DFT results

Within DFT-r2SCAN, LaRhAs2 (Cmcm) is found to have a colour CIELAB (L*) of 74, a colour CIELAB (a*) of -1, a colour CIELAB (b*) of 2 and a colour CIELAB (C*) of 2. Within DFT-r2SCAN, Gd-155 Mossbauer data on GaGd4SbS9 (Aea2, #41) is found to have a mean isomer shift against a source in SmPd3 of 0.55 mm/s. Nb3Br8 (P-3m1, #164) was studied in r²SCAN+rVV10 shifted to the HSE06 gap, where its refractive index at 589 nm (across c) equals 2.38 and its refractive index at 589 nm (along c) equals 2.43. Within DFT-HSE06, C4H12F6N10Si (P-1, #2) is found to have a calculated least direct gap of 5.46 eV and a calculated band gap with spin-orbit coupling of 5.45 eV. Within DFT-r2SCAN, Pt4ZrScSi2 (Amm2, #38) is found to have a mean interband ε2 from 800 to 2500 nm of 15. CrGaTe3 (Pnma, #62) was studied in r²SCAN+rVV10 shifted to the HSE06 gap, where its calculated onset above band gap equals 0.34 eV, its onset of direct absorption at 10 per μm equals 1.68 eV, its direct absorption at 589 nm equals 25 per μm and its efficiency of an ideal solar cell 0.5 μm thick by direct absorption equals 19.3 %. Ga3Y4 (R-3, #148) was studied in DFT-r2SCAN, where its formation energy equals -0.55 eV per atom. Within DFT-r2SCAN, GaAu2Ca5 (I4/mcm, #140) is found to have a states at the Fermi level of 0.55 per eV per atom. Within DFT-r2SCAN, Sn3RuEu (Pm-3n, #223) is found to have a sizes of spin moments (with spin-orbit coupling, Ru) of 0.15 μB and a net spin moment (with spin-orbit coupling) of 6.68 μB per formula unit. Within DFT-r2SCAN, PtBaO3 (P63mc, #186) is found to have a hole mass (in the ab plane) of 10 m_e and a hole mass (along c) of 1.3 m_e. Within DFT-r2SCAN, GaMo2Ti3 (P4/mmm, #123) is found to have a nearest neighbours (Ti–Mo) of 2.67 Å and a nearest neighbours (Ti–Ga) of 2.78 Å. Within r²SCAN+rVV10, YPm3Tl4S8 (R-3m, #166) is found to have a volume of 26.9 Å³ per atom. Ca2GeO4 (P21/c, #14) was studied in DFT-r2SCAN, where its mean electron effective mass equals 0.46 electron masses. Within r²SCAN+rVV10, Bi3Ni (Pnma, #62) is found to have a resistivity times mean free path along worst axis of 37.9 ×10⁻¹⁶ Ω m². Ba2SrB2O6 (R-3m, #166) was studied in DFT-r2SCAN, where its energy above hull equals 7 meV/atom, its cohesive energy equals 6.25 eV/atom and its density equals 4.83 g/cm³. Within DFT-r2SCAN, NbMgEu2O6 (P21/c, #14) is found to have a magnetisation of 1.23 T and a spin polarisation at Fermi level of 100 %.